Calculated properties

r²SCAN+rVV10 predicts that NaLa2S3 (space group Immm) has a ΔH_f of -2.2 eV per atom.
r²SCAN+rVV10 gives barićite (Mg3(PO4)2·8H2O) a ΔH_f of -1.7 eV per atom.
DFT-r2SCAN gives orthorhombic Eu3GdV4O16 (space group C222) a ΔH_f of -3.0 eV per atom.
DFT-r2SCAN gives monoclinic AcCuMgSe3 (space group P21/m) a ΔH_f of -1.5 eV per atom.
DFT-r2SCAN gives orthorhombic BaAu2Zn4 (space group Pnma) a ΔH_f of -0.4 eV per atom.
DFT-r2SCAN predicts that orthorhombic HfMo (space group Imma) has a ΔH_f of -0.1 eV per atom.
r²SCAN+rVV10 predicts that triclinic C12H16N6O20Zn (space group P-1) has a ΔH_f of -0.5 eV per atom.
r²SCAN+rVV10 predicts that trigonal NaMgScCl6 (space group P-31c) has a ΔH_f of -2.3 eV per atom.
r²SCAN+U gives hexagonal RbU(SO4)2 (space group P63/mmc) a ΔH_f of -2.2 eV per atom.
DFT-r2SCAN predicts that orthorhombic SrCuScSe3 (space group Cmcm) has a ΔH_f of -1.7 eV per atom.
DFT-r2SCAN predicts that orthorhombic Dy3NiSi2 (space group Pnma) has a ΔH_f of -0.8 eV per atom.
r²SCAN+U+rVV10 predicts that monoclinic Cs2InTiBr6 (space group C2/m) has a ΔH_f of -1.6 eV per atom.
DFT-r2SCAN gives rhombohedral Ba6IrPt2Au (space group R3) a ΔH_f of -0.6 eV per atom.
DFT-r2SCAN gives tetragonal Cu2PdSn (space group P4/mmm) a ΔH_f of -0.1 eV per atom.
DFT-r2SCAN predicts that hexagonal YAgPb (space group P-62m) has a ΔH_f of -0.5 eV per atom.
DFT-r2SCAN gives tetragonal Mn2PdAl3 (space group P4/mmm) a ΔH_f of -0.5 eV per atom.